1. Ca-doped InP (F-43m, 6.25% of In sites substituted, 1.2×10²¹ cm⁻³), regular array of uncharged dopant atoms, r2SCAN+rVV10-optimized cell of the undoped host, spin-orbit effects omitted: r²SCAN (remark: not checked against measurements) Fermi level below the valence band edge (undoped host with as many holes in jellium) 0.271 eV
2. heavily doped SiGe (F-43m) with 3.12% substitution of Ge by Zn ([Zn] = 7.3×10²⁰ cm⁻³), chemically ordered alloy, periodic neutral impurities, r2SCAN lattice of the undoped host, spin-orbit coupling neglected: HSE06 on r2SCAN geometries (remark: not checked against measurements) Fermi level below the valence band edge (undoped host with as many holes in jellium) 0.454 eV
3. InP (F-43m) with Hg on 1.56% of the In sites (3.1×10²⁰ cm⁻³), periodic array of neutral dopants, at the undoped r2SCAN+rVV10 lattice, no spin-orbit coupling: LAK on r2SCAN geometries (remark: not checked against measurements) Fermi level below the valence band edge (undoped host with as many holes in rigid bands) 0.106 eV, density of states at the Fermi level (undoped host with as many holes in rigid bands) 4.4e+21 per eV per cm³
4. AlAs (F-43m) with Be on 3.12% of the Al sites (6.8×10²⁰ cm⁻³), periodic array of neutral dopants, at the undoped r2SCAN lattice, no spin-orbit coupling: HSE06 on r2SCAN geometries (remark: not checked against measurements) Fermi level below the valence band edge (undoped host with as many holes in jellium) 0.153 eV
5. AlSb (F-43m) with Si on 6.25% of the Sb sites (1.1×10²¹ cm⁻³), periodic array of neutral dopants, at the undoped r2SCAN+rVV10 lattice, no spin-orbit coupling: r²SCAN (remark: not checked against measurements) Fermi level below the valence band edge (undoped host with as many holes in jellium) 0.271 eV
6. GaAlAs2 (P-4m2) doped with magnesium to 6.8×10²⁰ cm⁻³ (6.25% of the aluminum sites), chemically ordered alloy, periodic neutral impurities, r2SCAN lattice of the undoped host, spin-orbit coupling neglected: TASK on r2SCAN geometries (remark: not checked against measurements) Fermi level below the valence band edge 0.180 eV, Fermi level below the conduction band edge 2.149 eV
7. heavily doped AlP (F-43m) with 3.12% substitution of Al by Mg ([Mg] = 7.6×10²⁰ cm⁻³), without spin-orbit coupling, periodic arrangement of neutral dopant atoms, undoped bulk r2SCAN cell dimensions: HSE06 on r2SCAN geometries (remark: not checked against measurements) Fermi level below the valence band edge (undoped host with as many holes in jellium) 0.139 eV
8. γ-InSe (R3m) with Zn on 3.12% of the In sites (5.3×10²⁰ cm⁻³), bulk layered crystal, periodic array of neutral dopants, site beside 3 Se and 1 In (in its layer's lower half, along z), at the undoped r2SCAN+rVV10 lattice, site symmetry 3m, no spin-orbit coupling: r2SCAN on r2SCAN+rVV10 geometries (remark: not checked against measurements; another form is close in energy, and other methods may prefer it) Fermi level below the valence band edge 0.288 eV, Fermi level below the conduction band edge 1.058 eV